## Co3 Ni1 Sn3 Ti1 Zr2 in P3m1
DFT (PBEsol) results
V/N: 16.5 Å^3/atom

## Mn1 Sb1 Zr1 in F-43m
DFT (r2SCAN) results
V/N: 21.1 Å^3/atom

## Mo1 O7 W2 in P2/c
r²SCAN+U+rVV10 results
V/N: 11.7 Å^3/atom

## Nb2Se5 in P21/m
r²SCAN+rVV10 results
V/N: 23.1 Å^3/atom

## CdI2-type HfSe2
r²SCAN+rVV10 results
V/N: 25.2 Å^3/atom

## Fe1 Ge4 Ni3 in Pm
DFT (r2SCAN) results
V/N: 13.4 Å^3/atom

## Co5 P2 Si1 in P1
r²SCAN+rVV10 results
V/N: 11.0 Å^3/atom

## La1 Sr1 in P-3
DFT (r2SCAN) results
V/N: 47.6 Å^3/atom